1. tetragonal SrCa2Zn2 (P4/mbm), Cd dopant on a Ca site (CdCa), 25% Cd: LDA average DOS within approximately ±0.4 eV of the Fermi level 0.695 states/eV per atom